| compound | symmetry | system | method | remark | magnetic moment [μB per atom] | observed |
|---|---|---|---|---|---|---|
| InFeBr6 | P-1 | - | HSE | - | 0.00 | - |
| B2 MnPd | - | (001)-plane biaxial strain: +2.4% | SCAN | not the ground state | 2.26 | - |
| AlB2-type MnB2 | - | [0001], [11-20] shear strain component = +2.25% | optB88-vdW | - | 0.00 | unstrained MnB2 (AlB2 type, P6/mmm): saturation moment per atom 0.0633 μB |
| Ta2FeCoNi4 | Cmmm | - | BEEF-vdW | - | 0.31 | - |
| MnSeTe | P3m1 | - | PBEsol+SOC | - | 1.02 | - |
| MnIrBr6 | R-3 | - | vdW-DF-cx | - | 0.00 | - |
| TiNbCo10 | C2/m | - | r2SCAN+rVV10 | doubtful | 1.13 | - |
| Co4Ti3Ni | Im-3m | - | optB88-vdW | - | 0.02 | - |